Task: estimate the GGA-PBEsol result for TiNb3WC5 (R3m).
Answer: DOS within ~0.2 eV of E$_{F}$ 0.348 states/eV per atom

Task: estimate the LDA (VWN) result for NbS$_{8}$W$_{3}$ (P-6m2, No. 187) (+2% strain applied along the [0001] axis).
Answer: computed E$_{gap}$ 0.00 eV

Task: estimate the LDA result for Mg$_{2}$O$_{6}$TiZr (I4mm, No. 107) (5 GPa).
Answer: mean atomic volume 12.0 Å3/atom

Task: estimate the SCAN result for NbMo (Cmmm).
Answer: DOS within ~0.2 eV of E$_{F}$ 0.609 states/eV per atom and average Fermi velocity 7.764 10⁵ m/s

Q: What does GGA-PBEsol give for MoO$_{6}$W (Amm2, No. 38) ((001) in-plane biaxial strain of +1.6%, no out-of-plane cell relaxation)?
A: The strain energy E$_{s}$ is 8.025 meV/atom and the ⟨σ$_{∥}$⟩ (tension positive) is 5.579 GPa.

Task: estimate the GW (G0W0 from PBE) result for cubic BTO (same cell size and shape as PbTiO$_{3}$).
Answer: computed E$_{g}$ (direct) 3.215 eV
In experiments on unstrained BaTiO3 (Pm-3m), the band gap is 3.41 eV (thermal gap from high-temperature equilibrium conductivity (above 600 C), conductivity minimum vs PO2).

Task: estimate the GGA-PBE result for O$_{8}$Ti$_{3}$Zr (Cm, No. 8) (under biaxial strain of -2% in the (100) plane) (remark: doubtful).
Answer: conduction-band effective mass 1.87 m0

Task: estimate the GGA-PBE result for M'-type yttrium tantalate (15 GPa).
Answer: conduction-band effective mass 1.72 m0

Task: estimate the PET-OMAD-S (machine-learned potential) result for As$_{2}$In$_{3}$P (Imm2, No. 44) (remark: without LO-TO splitting).
Answer: highest-frequency Γ mode without LO–TO splitting 309 1/cm

Task: estimate the GGA-PBEsol result for Au$_{3}$Zn$_{2}$ (R-3m, No. 166).
Answer: incompressibility 162 GPa

Q: What does GFN1-xTB (tight binding) give for GaP (gallium phosphide)?
A: The G$_{VRH}$ is 39.47 GPa, the polycrystalline Young's modulus (Hill) is 99.37 GPa, the stiffness matrix element C11 is 105.6 GPa, the stiffness matrix element C12 is 50.25 GPa, the stiffness matrix element C44 is 50.09 GPa and the Hill-averaged Poisson ratio is 0.259.
In experiments on it, the shear modulus is 56 GPa (polycrystal, 298 K), the Young's modulus is 140 GPa, the C11 is 141.2 GPa (cubic ZnS structure), the C12 is 63 GPa (zincblende), the C44 is 70.5 GPa (single crystal, 298 K) and the Poisson's ratio is 0.31 (single crystal).

Q: What does GGA-PBEsol give for Al$_{2}$GaInO$_{6}$ (Cm, No. 8) (under biaxial strain of +1.5% in the (100) plane)?
A: The d$_{max}$ from Al to its first coordination shell is 1.817 Å and the (100) out-of-plane strain is -1.770 %.

Task: estimate the HSE06@PBE result for KLiSe2 (P63/mmc).
Answer: computed E$_{g}$ (direct) 1.805 eV

Q: What does Tersoff (force field) give for ST12 carbon?
A: The transverse sound velocity v$_{t}$ of the polycrystalline aggregate is 8.489 km s⁻¹ and the Debye temperature from elastic wave velocities is 1548 K.
In experiments on C (cubic, Fd-3m), the transverse speed of sound is 12.31 km/s (298 K, quasi-isotropic). In experiments on C (diamond), the Debye temperature is 2230 K (low temperature limit).

Q: What does GGA-PBE give for N$_{6}$TaW$_{5}$ (Pm, No. 6) (under biaxial strain of +1.6% in the (001) plane)?
A: The DOS within ~0.4 eV of E$_{F}$ is 0.489 states/eV per atom, the strain energy E$_{s}$ is 8.759 meV/atom and the ⟨σ$_{∥}$⟩ (tension positive) is 8.379 GPa.

Q: What does AM05 give for Sr2ZrSnO6 (P4/mmm) (remark: doubtful)?
A: The hole effective mass (harmonic mean over directions) is 1.315 m0.

Task: estimate the PBE+D4 result for AlAs$_{2}$Ga (P3m1, No. 156) (2 GPa).
Answer: computed E$_{g}$ (direct) 0.912 eV

Q: What does GGA-PBEsol give for O$_{4}$SiSn (Pmn2$_{1}$, No. 31) (under biaxial strain of -0.75% in the (100) plane)?
A: The mean atomic volume is 9.9 Å3/atom.

Q: What does GGA-PBE give for HfN$_{4}$Si$_{2}$ (Cc, No. 9)?
A: The computed E$_{gap}$ is 1.89 eV.

Q: What does GGA-PBE give for a sheet of Bi2Br3I3 (remark: doubtful)?
A: The electron affinity (EA) is 4.07 eV.

Q: What does GGA-PBE give for MoSi$_{4}$TaTi$_{2}$ (Pmm2, No. 25)?
A: The DOS within ~0.2 eV of E$_{F}$ is 0.435 states/eV per atom.

Task: estimate the GGA-PBE result for hexagonal tungsten(VI) oxide (P6/mmm, No. 191) (under +3% shear between [11-20] and [1-100]).
Answer: average nearest-neighbor distance 1.916 Å, distance from oxygen to the closest atom in its first coordination shell 1.901 Å and d$_{max}$ from O to its first coordination shell 1.941 Å

Q: What does LDA give for CsCl-type CaTl (under +2.25% shear between [001] and [110])?
A: The wavenumber of the lowest-lying optical phonon at the Brillouin zone centre (negative if imaginary) is 132.4 1/cm.

Q: What does PET-OMat-S+D3(BJ) (machine-learned potential) give for VBr$_{2}$ (vanadium(II) bromide) (P-3m1, No. 164) (same cell size and shape as VI$_{2}$)?
A: The G$_{VRH}$ is 7.99 GPa, the polycrystalline Young's modulus (Hill) is 16.80 GPa, the stiffness matrix element C11 is 45.90 GPa, the stiffness matrix element C12 is 4.16 GPa, the stiffness matrix element C13 is -0.60 GPa and the stiffness matrix element C33 is 1.64 GPa.